First-principles data

We ran PET-OMAD-S (machine-learned potential) on a (112̄0)-oriented Cu₂AsBr surface (space group P3m1, #156) (slab thickness = 7.1 Å) and found that its surface energy per unit area is -0.03 J/m^2.
When the (0001) surface of Y2O3 (space group R-3c) (10.1 Å film) is calculated with DFT (PBEsol) (remark: doubtful: it includes the strain energy of another functional's geometry), the surface energy per unit area is 1.55 J/m^2. In experiments on Y2O3 (cubic, Ia-3), the mean surface energy is 1.66 J/m² (surface enthalpy).
We ran DFT (PBE) on the (110) surface of KI (space group Pm-3m) (6.1 Å film) and found that its surface energy per unit area is 0.11 J/m^2. Experiment gives KI (Fm-3m) a surface energy of 0.139 J/m² ((001) face, extrapolated to 0 K, cleavage or contact angle).
When a (100)-oriented zirconium titanate surface (space group Pmn2₁, #31) (slab thickness = 7.8 Å) is calculated with rigid-ion Morse (force field), the surface energy per unit area is 0.90 J/m^2.
When a (100)-oriented Ti₂SiGe₃ surface (space group C2, #5) (slab thickness = 6.5 Å) is calculated with DFT (PBE), the surface energy per unit area is 1.44 J/m^2.
When the (010) surface of lautite (CuAsS) (space group Pnma) (7.7 Å film) is calculated with vdW-DF-C09 (remark: doubtful: it includes the strain energy of another functional's geometry), the surface energy per unit area is 0.69 J/m^2.
We ran r2SCAN meta-GGA on a (010)-oriented Sn₂Sb₂SeTe₄ surface (space group Cm, #8) (slab thickness = 9.1 Å) (remark: doubtful: it includes the strain energy of another functional's geometry) and found that its surface energy per unit area is 0.21 J/m^2.
When the (100) surface of MgAg3 (space group I4/mmm) (10.2 Å film) is calculated with PET-OMAD-S (machine-learned potential), the surface energy per unit area is 1.13 J/m^2.
We ran r2SCAN+D3(BJ) on a (0001)-oriented Li₂MgPb surface (space group P6₃/mmc, #194) (slab thickness = 4.3 Å) (remark: doubtful: it includes the strain energy of another functional's geometry) and found that its surface energy per unit area is 0.51 J/m^2.
When a (001)-oriented rock-salt rubidium fluoride surface (slab thickness = 8.6 Å) is calculated with SevenNet-0 (machine-learned potential), the surface energy per unit area is 0.15 J/m^2.
When a (010)-oriented TiW surface (space group Cmmm, #65) (slab thickness = 13.7 Å) is calculated with DFT (PBEsol) (remark: doubtful: it includes the strain energy of another functional's geometry), the surface energy per unit area is 2.66 J/m^2.
When a (001)-oriented tin monocarbide surface (space group Pnnm, #58) (slab thickness = 7.1 Å) is calculated with PW91 (remark: doubtful: it includes the strain energy of another functional's geometry), the surface energy per unit area is 0.37 J/m^2.
When a (100)-oriented Sr₂CuO₂Br₂ surface (space group I4/mmm, #139) (slab thickness = 4.0 Å) is calculated with PET-OMat-S (machine-learned potential), the surface energy per unit area is 0.59 J/m^2.
When a (112̄0)-oriented Ga₂PSb surface (space group R3̄m, #166) (slab thickness = 3.7 Å) is calculated with PET-OMat-S (machine-learned potential), the surface energy per unit area is 0.35 J/m^2.
When the (110) surface of gamma-TiCu (space group P4/nmm) (4.4 Å film) is calculated with DFT (PBE), the surface energy per unit area is 1.77 J/m^2.
We ran PET-OMat-S (machine-learned potential) on a (112̄0)-oriented AuCu₂ surface (space group P3̄m1, #164) (slab thickness = 5.6 Å) and found that its surface energy per unit area is 1.19 J/m^2.